Simulation summary

Within HSE06+SOC, n-type conduction in Bi₃ScSe₆ (#11) is found to have a Seebeck coefficient at 300 K (doping 1e+21 per cm³) of -1 μV/K.
Within r2SCAN, IrCu₃Zn₄ (#51) is found to have a field gradient Vzz (Ir) of 10.8 ×10²¹ V/m², a field gradient's asymmetry (Ir) of 0.42, a quadrupole coupling size (Ir) of 214 MHz and a highest NQR line (Ir) of 110 MHz.
Within r2SCAN, Ba3PtAu2 (Cmmm) is found to have a field gradient Vzz (Pt) of -0.80 ×10²¹ V/m² and a field gradient's asymmetry (Pt) of 0.92.
An O self-interstitial in trizinc diarsenate (#14) (under the most favorable growth conditions for the defect) was studied in r²SCAN with HSE06 band edges, where its formation energy with Fermi level at valence band top (charge +2) equals -0.46 eV, its formation energy with Fermi level at valence band top (charge +1) equals 1.14 eV, its formation energy with Fermi level at valence band top (charge 0) equals 2.79 eV, its formation energy with Fermi level at valence band top (charge -1) equals 5.76 eV and its formation energy with Fermi level at valence band top (charge -2) equals 8.39 eV.